Computed values

crystal; functional; remark; valence band lineup (Ge measured from Si3Ge) [eV]; conduction band lineup (Ge measured from Si3Ge) [eV]
tetragonal Si3Ge (110) [diamond structure (100)] covered by cubic Ge (100), fit 2; r2SCAN+rVV10 with HSE06 band edges; not checked against measurements; 0.59; 0.44